DFT results

* tetragonal HfO₂: revPBE (remark: doubtful: it includes the strain energy of another functional's geometry) total-energy difference E − E_P21/c 57.13 meV/atom